Relaxed structures from a DFT study of Na on Al's site at the threading edge (a-type) dislocation in AlN (P63mc)

They can include metastable forms and reference structures, such as a clean host or a free molecule. Learned potentials proposed many of the starting structures, and made any amorphous part.

The defect in the perfect supercell (Al335N336Na, net moment 2 μB), relaxed in r2SCAN:
672
Lattice="17.088 -18.8346 0 20.1949 18.8346 0 0 0 9.9566" pbc="T T T"
N 15.526 -14.338 1.888
N 18.649 -14.338 1.888
N 21.756 -14.346 1.881
N 10.868 -11.656 1.883
N 17.088 -11.653 1.88
N 23.308 -11.656 1.883
N 13.971 -11.649 1.884
N 20.205 -11.649 1.884
N 9.318 -8.968 1.882
N 12.423 -8.963 1.883
N 15.533 -8.965 1.882
N 18.643 -8.965 1.882
N 21.753 -8.963 1.883
N 24.858 -8.966 1.882
N 7.766 -6.279 1.882
N 10.872 -6.276 1.882
N 13.98 -6.276 1.882
N 17.088 -6.276 1.882
N 20.196 -6.276 1.882
N 23.304 -6.275 1.882
N 26.409 -6.278 1.882
N 29.515 -6.28 1.882
N 6.215 -3.59 1.882
N 9.321 -3.587 1.882
N 12.428 -3.587 1.882
N 15.535 -3.586 1.882
N 18.642 -3.586 1.882
N 21.748 -3.586 1.882
N 24.855 -3.587 1.882
N 27.961 -3.588 1.882
N 31.067 -3.591 1.882
N 1.559 -0.91 1.888
N 4.664 -0.899 1.88
N 7.771 -0.897 1.882
N 10.876 -0.896 1.882
N 13.982 -0.897 1.882
N 17.088 -0.897 1.882
N 20.194 -0.897 1.882
N 23.3 -0.897 1.882
N 26.406 -0.897 1.882
N 29.511 -0.897 1.882
N 32.617 -0.9 1.88
N 35.723 -0.91 1.888
N 3.121 1.795 1.888
N 6.227 1.798 1.884
N 9.328 1.795 1.883
N 12.431 1.794 1.882
N 15.536 1.793 1.882
N 18.641 1.793 1.882
N 21.746 1.793 1.882
N 24.851 1.794 1.882
N 27.954 1.795 1.883
N 31.055 1.797 1.884
N 34.161 1.795 1.888
N 7.773 4.487 1.883
N 10.878 4.485 1.882
N 13.983 4.484 1.882
N 17.088 4.483 1.882
N 20.194 4.483 1.882
N 23.299 4.483 1.882
N 26.404 4.484 1.882
N 29.509 4.487 1.883
N 32.615 4.489 1.881
N 9.325 7.177 1.883
N 12.429 7.174 1.882
N 15.535 7.173 1.882
N 18.641 7.172 1.882
N 21.747 7.172 1.882
N 24.853 7.173 1.882
N 27.958 7.175 1.883
N 10.876 9.866 1.882
N 13.981 9.862 1.883
N 17.087 9.861 1.883
N 20.194 9.861 1.883
N 23.301 9.861 1.883
N 26.407 9.863 1.883
N 15.532 12.549 1.883
N 18.641 12.549 1.883
N 21.748 12.549 1.883
N 24.856 12.55 1.883
N 17.084 15.233 1.884
N 20.194 15.238 1.881
N 23.305 15.234 1.884
N 17.088 -17.041 2.17
Al 13.973 -15.242 2.47
Al 17.088 -15.19 2.499
Al 20.203 -15.242 2.47
Al 12.421 -12.552 2.472
Al 21.755 -12.552 2.472
Al 15.528 -12.539 2.47
Al 18.648 -12.538 2.47
Al 10.871 -9.863 2.472
Al 13.977 -9.857 2.473
Al 17.088 -9.859 2.471
Al 20.199 -9.856 2.473
Al 23.305 -9.862 2.472
Al 26.41 -9.865 2.472
Al 9.32 -7.174 2.472
Al 12.426 -7.171 2.472
Al 15.534 -7.171 2.472
Al 18.642 -7.171 2.472
Al 21.75 -7.17 2.472
Al 24.856 -7.173 2.472
Al 27.962 -7.176 2.472
Al 4.665 -4.492 2.473
Al 7.769 -4.486 2.472
Al 10.874 -4.483 2.472
Al 13.981 -4.483 2.472
Al 17.088 -4.482 2.472
Al 20.195 -4.482 2.472
Al 23.302 -4.482 2.472
Al 26.408 -4.484 2.472
Al 29.513 -4.487 2.472
Al 3.118 -1.808 2.47
Al 6.218 -1.796 2.471
Al 9.323 -1.794 2.472
Al 12.429 -1.793 2.472
Al 15.535 -1.793 2.472
Al 18.641 -1.793 2.472
Al 21.747 -1.793 2.472
Al 24.853 -1.793 2.472
Al 27.959 -1.795 2.472
Al 31.064 -1.797 2.471
Al 34.164 -1.808 2.47
Al 1.602 0.868 2.499
Al 4.678 0.894 2.47
Al 7.777 0.897 2.473
Al 10.879 0.897 2.472
Al 13.983 0.897 2.472
Al 17.088 0.897 2.472
Al 20.194 0.896 2.472
Al 23.299 0.896 2.472
Al 26.403 0.896 2.472
Al 29.505 0.896 2.473
Al 32.604 0.893 2.47
Al 35.68 0.868 2.499
Al 6.221 3.591 2.472
Al 9.325 3.589 2.472
Al 12.43 3.587 2.472
Al 15.535 3.587 2.472
Al 18.641 3.586 2.472
Al 21.747 3.586 2.472
Al 24.852 3.587 2.472
Al 27.957 3.588 2.472
Al 31.062 3.59 2.472
Al 7.772 6.281 2.472
Al 10.876 6.278 2.472
Al 13.982 6.277 2.472
Al 17.088 6.276 2.472
Al 20.194 6.276 2.472
Al 23.3 6.276 2.472
Al 26.406 6.278 2.472
Al 29.511 6.28 2.472
Al 12.428 8.967 2.472
Al 15.534 8.966 2.472
Al 18.641 8.965 2.472
Al 21.748 8.965 2.472
Al 24.854 8.966 2.472
Al 27.961 8.968 2.472
Al 13.978 11.655 2.472
Al 17.086 11.654 2.472
Al 20.194 11.653 2.472
Al 23.302 11.654 2.472
Al 26.41 11.656 2.472
Al 15.529 14.341 2.473
Al 18.64 14.342 2.472
Al 21.748 14.342 2.472
Al 20.194 17.031 2.47
N 13.973 -15.243 4.365
N 17.088 -15.231 4.4
N 20.202 -15.242 4.365
N 12.424 -12.553 4.372
N 21.752 -12.553 4.372
N 15.531 -12.545 4.368
N 18.644 -12.545 4.368
N 10.872 -9.863 4.372
N 13.978 -9.859 4.372
N 17.088 -9.861 4.371
N 20.197 -9.858 4.372
N 23.304 -9.863 4.372
N 26.41 -9.865 4.372
N 9.32 -7.175 4.372
N 12.426 -7.171 4.372
N 15.534 -7.172 4.371
N 18.642 -7.171 4.371
N 21.749 -7.171 4.372
N 24.856 -7.174 4.372
N 27.961 -7.176 4.372
N 4.664 -4.49 4.372
N 7.769 -4.485 4.371
N 10.875 -4.483 4.371
N 13.981 -4.483 4.371
N 17.088 -4.482 4.371
N 20.195 -4.482 4.371
N 23.301 -4.483 4.371
N 26.407 -4.484 4.371
N 29.513 -4.486 4.371
N 3.114 -1.802 4.368
N 6.217 -1.796 4.371
N 9.323 -1.794 4.371
N 12.429 -1.793 4.371
N 15.535 -1.793 4.371
N 18.641 -1.793 4.371
N 21.747 -1.793 4.371
N 24.853 -1.794 4.371
N 27.959 -1.795 4.371
N 31.065 -1.796 4.371
N 34.168 -1.802 4.368
N 1.567 0.889 4.399
N 4.671 0.894 4.368
N 7.774 0.896 4.372
N 10.878 0.897 4.372
N 13.983 0.897 4.372
N 17.088 0.897 4.371
N 20.194 0.897 4.372
N 23.299 0.896 4.372
N 26.404 0.896 4.372
N 29.508 0.895 4.372
N 32.611 0.894 4.368
N 35.715 0.889 4.399
N 6.219 3.589 4.372
N 9.324 3.588 4.372
N 12.43 3.587 4.372
N 15.535 3.587 4.372
N 18.641 3.586 4.372
N 21.747 3.586 4.372
N 24.853 3.587 4.372
N 27.958 3.588 4.372
N 31.064 3.589 4.372
N 7.77 6.28 4.372
N 10.876 6.278 4.372
N 13.981 6.277 4.372
N 17.088 6.276 4.372
N 20.194 6.276 4.372
N 23.3 6.277 4.372
N 26.406 6.278 4.372
N 29.513 6.279 4.372
N 12.427 8.967 4.372
N 15.534 8.966 4.372
N 18.641 8.966 4.372
N 21.748 8.966 4.372
N 24.855 8.967 4.372
N 27.961 8.968 4.372
N 13.979 11.656 4.372
N 17.086 11.655 4.372
N 20.194 11.655 4.372
N 23.302 11.656 4.372
N 26.41 11.657 4.372
N 15.53 14.344 4.372
N 18.64 14.344 4.372
N 21.749 14.345 4.372
N 20.195 17.032 4.365
Al 17.088 -17.041 4.968
Al 15.518 -14.336 4.96
Al 18.658 -14.336 4.96
Al 21.755 -14.346 4.962
Al 10.87 -11.657 4.961
Al 13.976 -11.652 4.96
Al 17.088 -11.654 4.962
Al 20.2 -11.652 4.96
Al 23.306 -11.656 4.961
Al 9.319 -8.968 4.961
Al 12.424 -8.964 4.961
Al 15.534 -8.965 4.961
Al 18.642 -8.965 4.961
Al 21.752 -8.964 4.961
Al 24.857 -8.967 4.961
Al 7.767 -6.279 4.961
Al 10.873 -6.276 4.961
Al 13.98 -6.276 4.961
Al 17.088 -6.276 4.961
Al 20.195 -6.276 4.961
Al 23.303 -6.276 4.961
Al 26.409 -6.278 4.961
Al 29.515 -6.28 4.961
Al 6.216 -3.59 4.961
Al 9.321 -3.587 4.961
Al 12.428 -3.587 4.961
Al 15.535 -3.586 4.961
Al 18.641 -3.586 4.961
Al 21.748 -3.586 4.961
Al 24.855 -3.587 4.961
Al 27.96 -3.588 4.961
Al 31.066 -3.59 4.961
Al 1.556 -0.918 4.96
Al 4.664 -0.899 4.962
Al 7.77 -0.897 4.961
Al 10.876 -0.897 4.961
Al 13.982 -0.897 4.961
Al 17.088 -0.897 4.961
Al 20.194 -0.897 4.961
Al 23.3 -0.897 4.961
Al 26.406 -0.897 4.961
Al 29.512 -0.898 4.961
Al 32.618 -0.9 4.962
Al 35.726 -0.918 4.96
Al 3.126 1.802 4.96
Al 6.222 1.795 4.96
Al 9.326 1.794 4.961
Al 12.43 1.794 4.961
Al 15.536 1.793 4.961
Al 18.641 1.793 4.961
Al 21.747 1.793 4.961
Al 24.852 1.793 4.961
Al 27.956 1.794 4.961
Al 31.06 1.794 4.96
Al 34.156 1.801 4.96
Al 7.772 4.486 4.961
Al 10.877 4.485 4.961
Al 13.982 4.484 4.961
Al 17.088 4.483 4.961
Al 20.194 4.483 4.961
Al 23.3 4.483 4.961
Al 26.405 4.484 4.961
Al 29.51 4.486 4.961
Al 32.615 4.488 4.962
Al 9.323 7.176 4.961
Al 12.429 7.174 4.961
Al 15.535 7.173 4.961
Al 18.641 7.172 4.961
Al 21.747 7.173 4.961
Al 24.853 7.174 4.961
Al 27.959 7.175 4.961
Al 10.875 9.866 4.961
Al 13.98 9.863 4.961
Al 17.087 9.862 4.961
Al 20.194 9.862 4.961
Al 23.301 9.862 4.961
Al 26.408 9.864 4.961
Al 15.532 12.551 4.961
Al 18.64 12.55 4.961
Al 21.748 12.551 4.961
Al 24.856 12.552 4.961
Al 17.084 15.239 4.96
Al 20.194 15.238 4.962
Al 23.305 15.239 4.96
N 15.515 -14.337 6.846
N 18.66 -14.337 6.846
N 1.555 -0.92 6.846
N 35.727 -0.92 6.846
N 3.127 1.804 6.846
N 34.155 1.804 6.846
N 17.088 -17.041 6.894
N 21.756 -14.345 6.862
N 10.869 -11.656 6.861
N 13.974 -11.651 6.858
N 17.088 -11.656 6.863
N 20.202 -11.651 6.858
N 23.307 -11.655 6.861
N 9.318 -8.967 6.861
N 12.423 -8.964 6.86
N 15.533 -8.965 6.861
N 18.642 -8.965 6.861
N 21.753 -8.963 6.86
N 24.858 -8.966 6.861
N 7.766 -6.279 6.861
N 10.872 -6.276 6.86
N 13.98 -6.276 6.861
N 17.088 -6.276 6.86
N 20.196 -6.276 6.861
N 23.304 -6.276 6.86
N 26.409 -6.278 6.861
N 29.515 -6.28 6.861
N 6.215 -3.59 6.861
N 9.321 -3.587 6.86
N 12.428 -3.587 6.861
N 15.535 -3.586 6.861
N 18.641 -3.586 6.861
N 21.748 -3.586 6.861
N 24.855 -3.587 6.861
N 27.961 -3.588 6.861
N 31.067 -3.59 6.861
N 4.662 -0.898 6.863
N 7.77 -0.897 6.861
N 10.876 -0.897 6.861
N 13.982 -0.897 6.861
N 17.088 -0.897 6.861
N 20.194 -0.897 6.861
N 23.3 -0.897 6.861
N 26.406 -0.897 6.861
N 29.512 -0.898 6.861
N 32.62 -0.899 6.863
N 6.224 1.796 6.858
N 9.327 1.795 6.86
N 12.431 1.794 6.86
N 15.536 1.793 6.861
N 18.641 1.793 6.861
N 21.747 1.793 6.861
N 24.851 1.794 6.86
N 27.955 1.794 6.86
N 31.058 1.795 6.858
N 7.773 4.487 6.861
N 10.878 4.485 6.861
N 13.983 4.484 6.861
N 17.088 4.483 6.861
N 20.194 4.483 6.861
N 23.299 4.483 6.861
N 26.404 4.484 6.861
N 29.509 4.486 6.861
N 32.614 4.489 6.862
N 9.324 7.177 6.861
N 12.429 7.174 6.861
N 15.535 7.173 6.861
N 18.641 7.172 6.861
N 21.747 7.172 6.861
N 24.853 7.173 6.861
N 27.958 7.175 6.86
N 10.875 9.866 6.861
N 13.981 9.862 6.86
N 17.087 9.861 6.861
N 20.194 9.861 6.861
N 23.301 9.862 6.861
N 26.407 9.863 6.86
N 15.532 12.55 6.86
N 18.64 12.549 6.861
N 21.748 12.549 6.861
N 24.856 12.55 6.86
N 17.084 15.237 6.858
N 20.194 15.237 6.862
N 23.305 15.237 6.858
Al 13.975 -15.244 7.449
Al 17.088 -15.215 7.431
Al 20.201 -15.243 7.449
Al 12.423 -12.551 7.449
Al 21.753 -12.551 7.449
Al 10.871 -9.863 7.45
Al 13.977 -9.858 7.449
Al 20.199 -9.858 7.449
Al 23.305 -9.862 7.45
Al 26.41 -9.865 7.45
Al 9.32 -7.174 7.45
Al 12.426 -7.171 7.45
Al 15.534 -7.172 7.45
Al 18.642 -7.171 7.45
Al 21.75 -7.171 7.45
Al 24.856 -7.173 7.45
Al 27.962 -7.176 7.45
Al 4.664 -4.491 7.449
Al 10.874 -4.483 7.45
Al 13.981 -4.483 7.45
Al 17.088 -4.482 7.45
Al 20.195 -4.482 7.45
Al 23.302 -4.483 7.45
Al 26.408 -4.484 7.45
Al 12.429 -1.793 7.45
Al 15.535 -1.793 7.45
Al 18.641 -1.793 7.45
Al 21.747 -1.793 7.45
Al 24.853 -1.793 7.45
Al 1.58 0.881 7.431
Al 7.775 0.897 7.449
Al 10.879 0.897 7.45
Al 13.983 0.897 7.45
Al 17.088 0.896 7.45
Al 23.299 0.896 7.45
Al 26.404 0.897 7.45
Al 29.507 0.896 7.449
Al 35.702 0.881 7.431
Al 6.221 3.589 7.449
Al 9.325 3.588 7.45
Al 12.43 3.587 7.45
Al 24.852 3.587 7.45
Al 27.957 3.588 7.45
Al 31.062 3.588 7.449
Al 7.771 6.28 7.45
Al 10.876 6.278 7.45
Al 13.982 6.277 7.45
Al 23.3 6.276 7.45
Al 26.406 6.278 7.45
Al 29.512 6.279 7.45
Al 12.428 8.967 7.45
Al 15.534 8.966 7.45
Al 18.641 8.965 7.45
Al 21.748 8.965 7.45
Al 24.854 8.966 7.45
Al 27.961 8.968 7.45
Al 13.979 11.655 7.45
Al 17.086 11.654 7.45
Al 20.194 11.654 7.45
Al 23.302 11.655 7.45
Al 26.41 11.656 7.45
Al 15.53 14.343 7.449
Al 18.639 14.343 7.449
Al 21.75 14.343 7.449
Al 20.194 17.034 7.449
Al 15.528 -12.547 7.452
Al 18.648 -12.547 7.452
Al 17.088 -9.861 7.451
Al 7.769 -4.485 7.45
Al 29.513 -4.486 7.45
Al 3.111 -1.804 7.452
Al 6.217 -1.796 7.451
Al 9.323 -1.794 7.45
Al 27.959 -1.795 7.45
Al 31.065 -1.796 7.451
Al 34.171 -1.804 7.452
Al 4.671 0.898 7.452
Al 20.194 0.897 7.45
Al 32.611 0.897 7.452
Al 15.535 3.587 7.45
Al 18.641 3.586 7.45
Al 21.747 3.586 7.45
Al 17.088 6.276 7.45
Al 20.194 6.276 7.45
N 17.088 -14.963 9.273
N 12.418 -12.549 9.35
N 21.758 -12.548 9.35
N 10.871 -9.862 9.35
N 17.088 -9.853 9.349
N 23.306 -9.861 9.35
N 26.41 -9.865 9.35
N 13.973 -9.848 9.349
N 20.203 -9.848 9.349
N 9.321 -7.174 9.35
N 12.425 -7.168 9.349
N 15.534 -7.169 9.35
N 18.642 -7.169 9.35
N 21.751 -7.167 9.349
N 24.856 -7.173 9.35
N 27.961 -7.176 9.35
N 4.67 -4.5 9.349
N 7.771 -4.487 9.35
N 10.875 -4.482 9.35
N 13.981 -4.482 9.35
N 17.088 -4.482 9.35
N 20.195 -4.481 9.35
N 23.302 -4.482 9.35
N 26.407 -4.485 9.35
N 29.511 -4.488 9.35
N 6.224 -1.799 9.349
N 9.326 -1.794 9.35
N 12.43 -1.793 9.35
N 15.535 -1.793 9.35
N 18.641 -1.793 9.35
N 21.747 -1.793 9.35
N 24.852 -1.793 9.35
N 27.956 -1.796 9.35
N 31.058 -1.8 9.349
N 1.799 0.755 9.273
N 35.483 0.754 9.273
N 7.786 0.896 9.349
N 10.882 0.897 9.349
N 13.984 0.897 9.35
N 17.089 0.897 9.35
N 20.194 0.897 9.35
N 23.298 0.896 9.35
N 26.4 0.896 9.349
N 29.496 0.895 9.349
N 6.225 3.592 9.35
N 9.327 3.589 9.35
N 12.431 3.587 9.35
N 15.535 3.587 9.35
N 18.641 3.586 9.35
N 21.747 3.586 9.35
N 24.852 3.587 9.35
N 31.058 3.591 9.35
N 7.773 6.282 9.35
N 10.877 6.278 9.35
N 13.982 6.277 9.35
N 17.088 6.276 9.35
N 20.194 6.276 9.35
N 23.3 6.276 9.35
N 26.406 6.278 9.35
N 29.51 6.28 9.35
N 12.427 8.966 9.35
N 15.533 8.965 9.35
N 18.64 8.964 9.35
N 21.748 8.965 9.35
N 24.855 8.966 9.35
N 27.961 8.968 9.35
N 13.976 11.653 9.349
N 20.194 11.652 9.35
N 26.412 11.654 9.349
N 15.523 14.333 9.349
N 18.639 14.338 9.35
N 21.75 14.338 9.35
N 13.971 -15.242 9.354
N 20.204 -15.241 9.354
N 15.51 -12.51 9.351
N 18.666 -12.509 9.351
N 3.134 -1.838 9.35
N 34.148 -1.839 9.35
N 4.712 0.895 9.35
N 32.57 0.895 9.35
N 27.956 3.588 9.35
N 17.086 11.653 9.35
N 23.303 11.653 9.35
N 20.194 17.029 9.354
Na 17.088 -17.042 9.892
Al 15.508 -14.303 9.942
Al 18.667 -14.303 9.942
Al 21.761 -14.343 9.937
Al 10.866 -11.655 9.939
Al 23.31 -11.654 9.939
Al 13.962 -11.636 9.941
Al 17.088 -11.648 9.934
Al 20.214 -11.635 9.941
Al 9.317 -8.967 9.939
Al 12.421 -8.959 9.939
Al 15.532 -8.962 9.938
Al 18.644 -8.962 9.938
Al 21.755 -8.958 9.939
Al 24.859 -8.966 9.939
Al 7.767 -6.28 9.939
Al 10.872 -6.275 9.939
Al 13.98 -6.274 9.939
Al 17.088 -6.274 9.939
Al 20.196 -6.274 9.939
Al 23.304 -6.274 9.939
Al 26.409 -6.277 9.939
Al 29.514 -6.281 9.939
Al 6.217 -3.592 9.938
Al 9.322 -3.587 9.939
Al 12.428 -3.586 9.939
Al 15.535 -3.586 9.939
Al 18.642 -3.586 9.939
Al 21.748 -3.586 9.939
Al 24.855 -3.586 9.939
Al 27.96 -3.589 9.939
Al 31.064 -3.593 9.938
Al 1.58 -0.943 9.942
Al 4.669 -0.902 9.934
Al 7.773 -0.898 9.938
Al 10.878 -0.897 9.939
Al 13.983 -0.897 9.939
Al 17.088 -0.897 9.939
Al 20.194 -0.897 9.939
Al 23.3 -0.897 9.939
Al 26.405 -0.897 9.939
Al 29.509 -0.899 9.938
Al 32.613 -0.903 9.934
Al 35.702 -0.944 9.942
Al 3.16 1.794 9.942
Al 6.243 1.799 9.941
Al 9.333 1.795 9.94
Al 12.433 1.794 9.939
Al 15.536 1.793 9.939
Al 18.641 1.793 9.939
Al 21.746 1.793 9.939
Al 24.85 1.794 9.939
Al 27.949 1.795 9.94
Al 31.039 1.798 9.941
Al 34.123 1.793 9.942
Al 7.776 4.489 9.939
Al 10.879 4.485 9.939
Al 13.983 4.484 9.939
Al 17.088 4.483 9.939
Al 20.194 4.483 9.939
Al 23.299 4.483 9.939
Al 26.403 4.485 9.939
Al 29.507 4.488 9.939
Al 32.61 4.491 9.937
Al 9.325 7.177 9.939
Al 12.429 7.174 9.939
Al 15.535 7.172 9.939
Al 18.641 7.172 9.939
Al 21.747 7.172 9.939
Al 24.853 7.173 9.939
Al 27.958 7.176 9.939
Al 10.875 9.865 9.939
Al 13.98 9.861 9.939
Al 17.087 9.86 9.939
Al 20.194 9.859 9.939
Al 23.301 9.861 9.939
Al 26.408 9.862 9.939
Al 15.529 12.545 9.94
Al 18.641 12.546 9.939
Al 21.748 12.546 9.939
Al 24.859 12.545 9.94
Al 17.077 15.218 9.941
Al 20.194 15.232 9.937
Al 23.312 15.219 9.941
